Formula & Symmetry & System & Method & Remark & Result \\
\hline
reaction [Mn(H$_2$O)$_6$]²⁺ + NH$_2$OH ⇌ [Mn(NH$_2$OH)(H$_2$O)$_5$]²⁺ + H$_2$O in aqueous solution & - & ligand, in any protonation state: hydroxylamine & PBE0-D3(BJ)/SMD//B3LYP-D4 with 12 explicit outer waters & the same calculation in ωB97M-V/SMD missed its lab check; the method's mean absolute error on like measurements is 2.2 log units & binding constant expressed as log10 K at 25 °C 3.2 \\
GaO⁻ formation by electron attachment to gas-phase GaOI with loss of a neutral iodine atom & - & - & CCSD(T)//ωB97X-D3(BJ) & not checked against measurements & 0 K thermochemical threshold energy -0.06 eV \\
gas-phase reaction SiHMe(OEt)2 + H2O → SiHMe(OH)(OEt) + EtOH & - & - & transition-state theory on CCSD(T)//PBE0-D3(BJ) & not checked against measurements; the barrier from the reactants' complex may be much higher & log10 of the pseudo-first-order rate coefficient (s⁻¹) at 200 °C under 100 Pa of the co-reactant -9.3; log10 of the pseudo-first-order rate coefficient (s⁻¹) at 300 °C under 100 Pa of the co-reactant -7.4; log10 of the pseudo-first-order rate coefficient (s⁻¹) at 400 °C under 100 Pa of the co-reactant -6.1 \\
H-terminated Si(001)-(2×1) apart from the reaction site, with one subsurface Sb atom directly below the reaction site & - & reaction SiH2Cl2(g) → SiH2Cl* + Cl* (dissociative adsorption) at the two atoms of one dimer (bare Si and bare Si), 2.36 nm² surface cell & HSE06-D3(BJ)//r²SCAN+rVV10 & r2SCAN+rVV10 missed its lab check on barriers & energy barrier measured from the adsorbed state 0.38 eV; apparent activation energy (TS relative to the separated reactants) -0.17 eV; E$_a$,rev 1.39 eV; max(E$_j$ − E$_i$) over all states i and later states j of the reaction path 0.38 eV \\
Zn on the Al sublattice at the Σ5 (210)[001] symmetric tilt GB of Cu3Au-type Al$_3$Sc & - & solute concentration at the boundary of 1 atom/1.12 nm² & DFT (r2SCAN) & not checked against measurements & Rice-Wang strengthening energy per solute atom (positive = strengthening, negative = embrittling), solute in its most stable site on either fracture surface 0.20 eV; ΔW$_{sep}$ per unit area with the solute on its preferred fracture surface, at the most stable site 0.03 J/m²; surface segregation energy from a substitutional site in bulk Al$_3$Sc, solute at its most stable site on either fracture surface (negative if bound) -0.11 eV \\
freestanding (101)-oriented Hf$_{0.5}$Zr$_{0.5}$O$_2$ thin film 8 cation layers thick, cut from the ferroelectric orthorhombic Pca2_1 phase & - & polar axis: c, ordering: alternate Hf/Zr planes, positive-face adsorbate: F⁻, negative-face adsorbate: H⁺, coverage: 1 of each per 37 Å² cell & LDA on r²SCAN+rVV10 geometries & not checked against measurements & surface formation energy (mean of both faces, relative to the crystal and free HF at 0 K) 1.28 J/m²; energy with respect to the bulk monoclinic (P21/c) phase and isolated HF at 0 K 409.9 meV per cation; bulk energy of the parent phase with respect to monoclinic P21/c bulk 43.3 meV per cation; adsorption energy ΔE$_{ads}$ of HF on the bare slab, normalized per pair of surface charges added (negative if stabilizing) -3.579 eV \\
Ru monomer on Ti(0001) & - & - & RPBE & the same calculation in r2SCAN+rVV10 missed its lab check on barriers & E$_d$ (hopping, easiest direction) 0.263 eV \\
YAu$_2$ & I4/mmm & - & PBEsol + Boltzmann transport & the same calculation in r2SCAN missed its lab check & a-axis phonon-limited resistivity at 673 K 25.0 uOhm cm; phonon-limited electrical resistivity along c at 673 K 21.0 uOhm cm; phonon-limited electrical resistivity at 673 K, averaged over directions 23.5 uOhm cm \\
the gas-phase dissociative electron attachment e⁻ + B(CH2tBu)Cl2 → B(CH2tBu)Cl + Cl⁻ & - & - & r²SCAN-D4//ωB97X-D3(BJ) & not checked against measurements & 0 K thermochemical threshold energy 1.42 eV \\
rock-salt ZrN & Fm-3m & Al on Zr's site & DFT-PBEsol & not checked against measurements & diagonal component of the isotropic elastic dipole tensor, P$_{11}$ = P$_{22}$ = P$_{33}$ (positive for lattice expansion) -8.9 eV \\
the reaction NbI5(g) + 2 SiHCl3(g) + 9/2 H2(g) → NbSi2(s) + 6 HCl(g) + 5 HI(g) & - & - & optB88-vdW//rev-vdW-DF2 & this method missed its lab check, putting depositions too far uphill & ΔE$_{rxn}$ (electronic) 6.99 eV; Gibbs free energy of reaction at 200 °C and 1 bar partial pressure of each gas 4.42 eV; Gibbs free energy of reaction at 300 °C and 1 bar partial pressure of each gas 3.92 eV; Gibbs free energy of reaction at 400 °C and 1 bar partial pressure of each gas 3.43 eV \\
the gas-phase ion-pair formation e⁻ + AlCl(OH) → AlCl⁺ + OH⁻ + e⁻ & - & - & PBE0-D3(BJ)//ωB97X-D3(BJ) & not checked against measurements & 0 K thermochemical threshold energy 10.95 eV \\
gas-phase reaction Y(OEt)3 → YH(OEt)2 + MeCHO & - & - & r²SCAN-D4//PBE0-D3(BJ) & not checked against measurements; the saddle lies below the separated products & ΔH^‡(298 K), single step 144.0 kJ mol⁻¹ \\
CuAl & C2/m & (110) surface plane, outer planes as cut: Al/Al/Al/Cu at depths of 0.0/0.5/0.9/1.4 Å, axes: 12.1 × 4.1 × 6.9 Å & rev-vdW-DF2 & not checked against measurements; the surface reconstructs far from this termination & work function φ 4.36 eV \\
a-InGaZnO (In:Ga:Zn = 5:1:3) & - & O atom (bonded to 2 In, 1 Ga and 1 Zn; 2.95 Å from the defect) at an O vacancy (charge +2; the missing O was bonded to 2 In and 1 Zn; nearest metals Zn at 2.2 Å, In at 2.3 Å, In at 2.7 Å, Zn at 3.2 Å and In at 3.3 Å) & LAK on r²SCAN geometries & such values missed their lab check; a learned potential made the glass & ¹⁷O quadrupole coupling C_Q (eQV_zz/h) 2.69 MHz \\
reaction TiCl4* + SiH3* → TiCl3* + SiH3Cl* on Si-terminated C49-TiSi2(021) (axes a < c < b) & - & - & rev-vdW-DF2 & this method puts whole depositions too far uphill; the surface itself rearranges & Δ$_r$E for separately adsorbed species -0.10 eV \\
aqueous reaction of water with the InP model cluster In(OH)$_2$(H$_2$O)-PH$_2$ that breaks the In–P bond & - & 4 extra explicit H2O, pure water, hydrolysis reaction & ωB97M-V/C-PCM//B3LYP-D4 & this method missed its lab check; no saddle was found, so a constrained structure stands in for it; includes the metal's uptake of water; the metal may hold too few waters & ΔG of TS2 vs. separated reactants (In–P cleavage, 25 °C) 128.3 kJ mol⁻¹ \\
ferroelectric LiNbO$_3$ & - & F-for-O substitution & DD-RSH-CAM & - & r$_{min}$(F–Li), charge state q = +1 2.10 Å; F off-site displacement, q = +1 0.06 Å; r$_{min}$(F–Li), charge state q = 0 2.01 Å; F off-site displacement, q = 0 0.16 Å \\
layered hexagonal (held flat) GaN with Er on 8.33% of the cation sites & - & stress-free, one quasi-random Ga44Er4N48 cell & r²SCAN+rVV10 & - & mean net Bader charge of Ga 1.69 e; mean net Bader charge of Er 1.94 e; mean net Bader charge of N -1.71 e \\
Al on In's site with added H near the interface of amorphous HfO2 on amorphous In2O3 & - & 3.0 Å into the amorphous In2O3 from interface 1 & DFT (r2SCAN) & one site in one model; not checked against measurements & hydrogen binding energy (positive when bound, relative to the free atom) for a charge-conserving reaction at q = +2 3.85 eV; hydrogen binding energy (positive when bound, relative to the free atom) for a charge-conserving reaction at q = +1 4.84 eV; dissociation energy for release of a free H atom, E$_F$ = E$_{VBM}$ of a-In$_2$O$_3$ 4.91 eV; binding energy with respect to atomic H (positive = exothermic binding) at E$_F$ = E$_V$ + E$_g$/2 of amorphous In$_2$O$_3$ 4.35 eV; energy gain on capture of a free H atom (positive if bound), Fermi level at the a-In$_2$O$_3$ conduction band minimum 4.05 eV \\
gas-phase negative ion formation via e⁻ + GeO(OH)$_2$ → Ge(OH)$_2$ + O⁻ & - & - & ωB97M-V//ωB97X-D3(BJ) & not checked against measurements & 0 K thermochemical threshold energy 1.86 eV \\
EI fragmentation Se(CF$_3$)Cl + e⁻ → [CF$_3$]⁺ + SeCl + 2e⁻ (gas phase) & - & - & CCSD(T)//ωB97X-D3(BJ) & not checked against measurements & 0 K thermochemical threshold energy 11.56 eV \\
bare TiN(100) versus amorphous SiO2 with 4.1 OH per nm² & - & initial uptake of (2,4-dimethylpentadienyl)(ethylcyclopentadienyl)ruthenium after the inhibitor butanethiol (100 Pa; a full layer wherever it stays), precursor at 10 Pa & transition-state theory on rev-vdW-DF2//r²SCAN+rVV10 (no better than guessing on published processes) & this method missed its lab check on sticking probabilities; first steps on ideal surfaces, not a film's selectivity; one patch of a glass that a learned potential made; the slab has a lower form; this approach missed its lab check on selectivity; uptake on SiO2 is rough; uptake on TiN(100) is rough & log₁₀ of the uptake selectivity ratio, TiN(100) over SiO$_2$, at 250 °C -70.6; log₁₀ of the uptake selectivity ratio, TiN(100) over SiO$_2$, at 350 °C -60.3 \\
monoclinic HfO2 & P21/c & interstitial F next to interstitial H, in its lowest form at each charge & DD-r²SCAN & not checked against measurements & Ω$_{rel}$ at q = 0 5.1 Å^3; rate of change of formation energy with (001) in-plane biaxial tensile strain at charge 0 21 meV/%; strain derivative of the defect formation energy under uniaxial tension along [100], charge state 0 14 meV/% \\
magnesium- and silicon-codoped wurtzite AlN, with 16.7% and 16.7% of cation sites occupied, respectively & - & (0001) film, 0% biaxial strain, one Al$_{32}$Mg$_8$Si$_8$N$_{48}$ SQS & DFT (LDA) & not checked against measurements & static relative permittivity ε$_r$ normal to c at constant strain 8.41; ε$_{zz}$ (static, z ∥ c) at constant strain 9.78 \\
amorphous Al2O3 with 7.2 OH per nm² & - & reaction [C4H9O3P]H* + Mo(NtBu)2(NMe2)2 → [C4H9O3P]Mo(NtBu)2(NMe2)* + HNMe2 (Mo(NtBu)2(NMe2)2 = bis(tert-butylimido)bis(dimethylamido)molybdenum) at a full inhibitor layer of butylphosphonic acid (bound by BuPO3H2 + OH* → PC4H10O3* + H2O; 5.4 per nm²), 1.11 nm² cell, gas at 10 Pa & transition-state theory on ωB97M-V//r²SCAN+rVV10 & not checked against measurements; a chelated product may be lower; crowded by its periodic images; one patch of a glass that a learned potential made; the reference layer relaxed to a lower form; the slab has a lower form; with estimated vibrations & common logarithm of the net per-site reaction rate in s⁻¹ at 150 °C, competition from other reactions ignored -6.5; common logarithm of the net per-site reaction rate in s⁻¹ at 250 °C, competition from other reactions ignored -5.9; common logarithm of the net per-site reaction rate in s⁻¹ at 350 °C, competition from other reactions ignored -5.5 \\
beta-Ga$_2$O$_3$ & - & vacant O lattice site, fourfold-coordinated O site, neutral, defect concentration 1×10²⁰ cm⁻³, directionally averaged & r²SCAN + T-matrix and Boltzmann transport & this method missed its lab check; a lower structure may have been missed; this charge state may not be the stable one & thermal conductivity (lattice part, 200 K) 23.2 W m-1 K-1; thermal conductivity (lattice part, 400 K) 11.5 W m-1 K-1; thermal conductivity (lattice part, 600 K) 7.76 W m-1 K-1 \\
Co impurity at the hcp Ru (11$\bar{2}$1)[1$\bar{1}$00] symmetric tilt GB & - & replacing Ru, 4.77 solute atoms per nm² & r²SCAN + Landauer transport & this method missed its lab check on pure metals' clean boundaries; what a magnetic solute adds depends strongly on the functional; the functionals differ on the solute's moment; may not be converged & Δγ$_{GB}$ (specific resistance change from the clean GB) 0.052 fΩ m²; AR 0.448 fΩ m²; R̄ 41.3 %; Landauer–Büttiker conductance per unit area 0.9226 ×10¹⁵ S/m² \\
*AlH$_2$ → *AlH + *H on the Al/Ni-terminated NiAl(110) facet & - & - & RPBE//rev-vdW-DF2 & this method puts whole depositions too far uphill & Δ$_r$E for separately adsorbed species -0.09 eV \\
one Ar atom on free-standing graphene with a six-atom hole (one ring) & - & at the saddle point for passage through the sheet & HSE06-D3(BJ) on r²SCAN+rVV10 geometries & - & size of the largest atomic moment that opposes the main one (in its PAW sphere) 0.59 μB; size of the largest atomic moment (in its PAW sphere) 0.59 μB \\
gaseous IrH(CO)4 & - & name: tetracarbonylhydridoiridium & binary-encounter-Bethe (BEB) theory on Hartree-Fock orbitals with an ωB97M-V threshold & not checked against measurements; Hartree-Fock's electronic state may differ from DFT's & peak electron-impact TICS 15.6 Å²; electron energy at the ionization cross section maximum 91 eV \\
elementary step CCHCHC* + O* → CCHCC* + OH* on Co(0001) & - & - & r²SCAN+rVV10//rev-vdW-DF2 & the same calculation in rev-vdW-DF2 missed its lab check; its magnetic state may differ from rev-vdW-DF2's & E$_{act}$ vs. separately adsorbed reactants 1.61 eV \\